r2SCAN+rVV10 gives a short-circuited metal-insulator-metal stack of hexagonal wurtzite Al0.67Sc0.33N(0001) with IrO2-terminated SrIrO3(001) on both sides (8 cation planes thick, ordered alloy with zigzag chains of the rarer cation, cubic perovskite SrIrO3 strained to fit the film, single domain, polarity named as it started, planes counted from the interface that the polarization points away from) (remark: not checked against measurements; the electrode is strained by up to 5.1%; the film didn't stay uniform, so its phase and any polarization are only the starting ones; an electrode reconstructed; an interface reacted) a g(E_F) for cation layer 7 of 0.0011 per eV per cation and a g(E_F) for cation layer 8 of 0.0046 per eV per cation.